First-principles data

hydroxylated monoclinic HfO2(-111), with 2.3 terminal OH and 2.3 bridging OH per nm², C atom (in C6H16HfN2; bonded to 3 H and N; C-N 1.47 Å) of the adsorbed product of the step O-H* + O-Hf(NEtMe)3* → (O)2Hf(NEtMe)2* + HNEtMe (earlier: Hf(NEtMe)4 binds at O-H and loses NEtMe as HNEtMe), coverage 0.76 per nm² by PBEsol ΔSCF on r2SCAN+rVV10 geometries (remark: not checked against measurements; the product may have lower forms) → C 1s core-level shift (CLS) vs. C bonded to 3 H and N in gas-phase TEMAH, averaged over 4 such atoms -1.03 eV
pristine (-111) facet of m-ZrO2, C atom (in C2H6N; bonded to 3 H and N; one of 2 alike) of the adsorbed product of the step Hf(NMe2)4 → Hf(NMe2)3* + NMe2*, at a coverage of 0.75/nm² by PBEsol ΔSCF on r2SCAN+rVV10 geometries (remark: not checked against measurements; the product may have lower forms) → C 1s core-level shift (CLS) vs. C bonded to 3 H and N in gas-phase TDMAH, averaged over 8 such atoms -1.08 eV
OH-terminated amorphous Al2O3 (7.2 OH nm⁻²), C atom (bonded to H and 2 N; one of 2 alike) of intact adsorbed 1,2,4-triazole, at a coverage of 0.90/nm² by HSE06 ΔSCF on r2SCAN+rVV10 geometries (remark: not checked against measurements; one small patch, and a learned potential made the glass; the surface is metastable, as it has a lower form; less sure, as electrons probably drifted into a level that the hole pulls down) → core-level C 1s binding-energy shift (relative to C bonded to H and 2 N in gaseous triazole, a mean over 2 such atoms) -0.28 eV
clean (100) facet of the cubic polymorph of TaN (distorted structure), C atom (bonded to N and 3 C; one of 2 alike) of intact adsorbed W(NtBu)2(NMe2)2, at a coverage of 0.65/nm² by RPBE ΔSCF on r2SCAN+rVV10 geometries (remark: not checked against measurements; the thin slab distorts; the surface is metastable, as it has a lower form; the slab is probably too thin, so it may be 0.4 eV off; at best metastable, as a reacted form is lower; a bond of the surface opens; the hole is probably overscreened in this small cell; a charge-transfer final state, so the main line may lie higher) → core-level C 1s binding-energy shift (relative to C bonded to N and 3 C in gaseous W(NtBu)2(NMe2)2, after adding the adsorbate-free surface's work function) -0.91 eV